Simulation summary

gas-phase reaction Cu(NEtMe) → Cu(NHMe) + C2H4
functional: r2SCAN-D4//PBE0-D3(BJ)
remark: not checked against measurements
ΔrH(298 K): 88.9 kJ mol⁻¹

gas-phase reaction TiCl4 + cyclo[CH2SiH2CH2SiH2] → Ti(CH2SiH2CH2SiH2Cl)Cl3, second reactant: a molecular model of a carbosilane ring of two Si; surface modeled: a low-k organosilicate
functional: CCSD(T)//ωB97X-D3(BJ)
remark: not checked against measurements
reaction enthalpy ΔH_r (298 K): -45.6 kJ mol⁻¹

gas-phase abstraction Ti(N(CH3)2)4 + H → Ti(CH3NCH2)(N(CH3)2)3 + H2
functional: PBE0-D3(BJ)//ωB97X-D3(BJ)
remark: the same calculation in ωB97M-V missed its lab check on transition metals' reaction enthalpies
reaction enthalpy ΔH_r (298 K): -55.7 kJ mol⁻¹

ligand-exchange pathway from RuOF4 + AlH3 to RuH(O)F3 + AlH2F in the gas phase
functional: PW6B95-D3(BJ)//ωB97X-D3(BJ)
remark: not checked against measurements; a species has a lower, rearranged form
reaction enthalpy ΔH_r (298 K): -222.7 kJ mol⁻¹

gas-phase reaction In(NEt2)3 + NH3 → In(NH2)(NEt2)2 + HNEt2
functional: ωB97M(2)//PBE0-D3(BJ)
remark: not checked against measurements
ΔrH(298 K): -0.4 kJ mol⁻¹

the gas-phase abstraction RhF6 + SiH3 → RhF5 + SiH3F
functional: r2SCAN-D4//ωB97X-D3(BJ)
remark: the same calculation in ωB97M-V missed its lab check on transition metals' reaction enthalpies
reaction enthalpy ΔH_r (298 K): -344.5 kJ mol⁻¹

gas-phase reaction TeCl2 + H2O → TeCl(OH) + HCl
functional: CCSD(T)//PBE0-D3(BJ)
remark: not checked against measurements
ΔrH(298 K): 43.7 kJ mol⁻¹

the gas-phase reaction Ga(vinyl)Cl2 → GaHCl2 + C2H2
functional: ωB97M-V//PBE0-D3(BJ)
remark: not checked against measurements
ΔrH(298 K): 176.6 kJ mol⁻¹
reaction free energy at 298 K and 1 bar: 136 kJ mol⁻¹
reaction free energy at 500 K and 1 bar: 106 kJ mol⁻¹
reaction free energy at 700 K and 1 bar: 76 kJ mol⁻¹

gas-phase reaction SiH3(NHEt) → SiH2 + EtNH2
functional: PBE0-D3(BJ)
remark: not checked against measurements
ΔrH(298 K): 281.6 kJ mol⁻¹
molar reaction entropy Δ_rS_m at 298 K and 1 bar: 146 J/(mol K)

gas-phase abstraction pathway from In(CH3)3 + H to In(CH2)(CH3)2 + H2
functional: PW6B95-D3(BJ)//ωB97X-D3(BJ)
reaction enthalpy ΔH_r (298 K): -13.3 kJ mol⁻¹

gas-phase reaction Mo(OEt)6 + NH3 → Mo(NH2)(OEt)5 + EtOH
functional: ωB97M(2)//PBE0-D3(BJ)
remark: not checked against measurements
ΔrH(298 K): 51.6 kJ mol⁻¹

homogeneous gas reaction RhCl3 + SiCl2 → Rh(SiCl3)Cl2 (bond insertion)
functional: CCSD(T)//ωB97X-D3(BJ)
remark: the same calculation in ωB97M-V missed its lab check on transition metals' reaction enthalpies; a ground state's spin is unsure
reaction enthalpy ΔH_r (298 K): -319.6 kJ mol⁻¹

gas-phase reaction ZnF2 + H2O → ZnF(OH) + HF
functional: ωB97M-V//PBE0-D3(BJ)
remark: not checked against measurements
ΔrH(298 K): 25.1 kJ mol⁻¹
reaction free energy at 298 K and 1 bar: 22 kJ mol⁻¹
reaction free energy at 500 K and 1 bar: 20 kJ mol⁻¹
reaction free energy at 700 K and 1 bar: 18 kJ mol⁻¹

gas-phase reaction GeF4 + NH3 → GeF3(NH2) + HF
functional: ωB97M(2)//PBE0-D3(BJ)
remark: not checked against measurements
ΔrH(298 K): 19.9 kJ mol⁻¹

gas-phase reaction MoCp(CO)2(NO) → Mo(CO)2(NO) + Cp
functional: r2SCAN-D4//PBE0-D3(BJ)
remark: not checked against measurements
heat of reaction, ΔH, at 298 K: 472.5 kJ mol⁻¹

the gas-phase reaction W((CH3)3CN)2(N(CH3)2)2 → WH((CH3)3CN)2(N(CH3)2) + CH3NCH2
functional: RPBE//PBE0-D3(BJ)
remark: not checked against measurements
heat of reaction, ΔH, at 298 K: 109.4 kJ mol⁻¹